r²SCAN gives RhTa (#221) a refractive index at 589 nm of 1.383.

GGA-PBEsol predicts that Cu2AgS2O10 (#12) (-3% uniaxial strain along [010]) has a refractive index at 589 nm of 1.023, an imaginary part of the refractive index at 589 nm of 0.728, a refractive index at 193 nm of 2.053 and an imaginary part of the refractive index at 193 nm of 0.223.

GGA-PBEsol gives Fe5V4Ge (#123) (remark: doubtful: two programs disagree under PBEsol) a refractive index at 589 nm of 4.693, an imaginary part of the refractive index at 589 nm of 4.203, a refractive index at 193 nm of 1.252 and an imaginary part of the refractive index at 193 nm of 2.387.

r²SCAN predicts that Mo3CrAl2C2 (P3m1) (+6.75% shear strain between [1-100] and [11-20]) has a refractive index at 589 nm of 2.993, a refractive index at 193 nm of 2.095 and an imaginary part of the refractive index at 193 nm of 2.836.